AuTa₅AsN₃ (P3m1) was studied in r2SCAN meta-GGA, where its formation energy from the elements equals -0.67 eV per atom.